First-principles data

According to rev-vdW-DF2, Tl2SnAs2Se6 (space group P-3) has a magnetic moment of 0.00 μB/atom.

According to r2SCAN+rVV10, LiTiCoSn (space group F-43m) has a magnetic moment of 0.00 μB/atom.

At the DFT-PBE level, Ba2GaH6(BH4) (space group R3m) shows a magnetic moment of 0.00 μB/atom.

At the DFT-PBE level, LiNi3H4 (space group Pm-3m) shows a magnetic moment of 0.00 μB/atom.

At the DFT-r2SCAN level, Co2Ni3B4 (space group Immm) shows a magnetic moment of 0.00 μB/atom.

At the DFT-r2SCAN level, CuSb2Te2I (space group P-3m1) shows a magnetic moment of 0.00 μB/atom.

At the r2SCAN+rVV10 level, TaOICl (space group C2/m) shows a magnetic moment of 0.00 μB/atom.

According to r2SCAN+rVV10, LaMg2P2 (space group P-3m1) has a magnetic moment of 0.00 μB/atom.

According to DFT-r2SCAN, FeN4 (iron tetranitride) (space group P4/mmm) has a magnetic moment of 0.00 μB/atom.

At the r2SCAN+rVV10 level, BaNiO2 (space group Cmcm) shows a magnetic moment of 0.00 μB/atom.

According to r2SCAN+rVV10, K2BrCl (space group R-3m) has a magnetic moment of 0.00 μB/atom.

According to DFT-r2SCAN, CsMg4SnSb2 (space group P4/mmm) has a magnetic moment of 0.00 μB/atom.

According to DFT-r2SCAN, CaMnPH (space group P4/nmm) has a magnetic moment of 0.00 μB/atom.

At the DFT-r2SCAN level, LiAlH4 (lithium aluminum hydride) (space group Cmmm) shows a magnetic moment of 0.00 μB/atom.

According to DFT-PBEsol, CaLuPd2 (space group Fm-3m) has a magnetic moment of 0.00 μB/atom.

At the r2SCAN+rVV10 level, CsCu4S3 (space group P4/mmm) shows a magnetic moment of 0.00 μB/atom.